DFT results

Q: What does HSE06 give for a Fe-on-Si substitution in silicon carbodiimide nitride (Si$_2$CN$_4$) in Aea2?
A: The distance from the Fe atom to its nearest neighbour, N (charge +1) is 1.79 Å, the displacement of the Fe atom from the lattice site (charge +1) is 0.09 Å, the distance from the Fe atom to its nearest neighbour, N (charge 0) is 1.84 Å, the displacement of the Fe atom from the lattice site (charge 0) is 0.11 Å, the distance from the Fe atom to its nearest neighbour, N (charge -1) is 1.88 Å and the displacement of the Fe atom from the lattice site (charge -1) is 0.16 Å.